At the r2SCAN level, C4K2N4PdS4 in P21/c, No. 14 shows an energy above the convex hull of 201 meV/atom, a cohesive energy of the solid of 4.67 eV atom⁻¹ and a crystallographic density Dx of 2.27 g/cm^3. In experiments on it, the density is 2.37 g/cm³ (single crystal, flotation).